crystal; functional; remark; average Born effective charge of Al [e]; average Born effective charge of B [e]; average Born effective charge of La [e]; average Born effective charge of N [e]; average Born effective charge of O [e]; average Born effective charge of Si [e]
non-crystalline Si₀.₇₂B₀.₁₁Al₀.₁La₀.₀₇O₀.₉₇N₀.₅₉; r2SCAN+rVV10; a learned potential made the glass; 2.79; 1.99; 3.82; -2.18; -1.85; 3.22